The etch step CH3Cl(g) → CH3 (on 1 S) + Cl (on 1 Zn) (CH3Cl breaking its C-Cl bond) on bare zinc-blende ZnS(110) (1.22 nm² surface cell) was studied in transition-state theory on ωB97M-V//r2SCAN+rVV10 (remark: not checked against measurements), where its log10 of the gas-surface reaction rate per open site in s⁻¹ at 1 Torr and 25 °C, gas phase as the initial state equals -10.0, its log10 of the gas-surface reaction rate per open site in s⁻¹ at 1 Torr and 250 °C, gas phase as the initial state equals -4.9, its log10 of the gas-surface reaction rate per open site in s⁻¹ at 1 Torr and 600 °C, gas phase as the initial state equals -2.0, its common logarithm of the elementary-step rate constant in s⁻¹ at 25 °C, referenced to the adsorbed state equals -8.7, its common logarithm of the elementary-step rate constant in s⁻¹ at 250 °C, referenced to the adsorbed state equals 0.2 and its common logarithm of the elementary-step rate constant in s⁻¹ at 600 °C, referenced to the adsorbed state equals 4.9.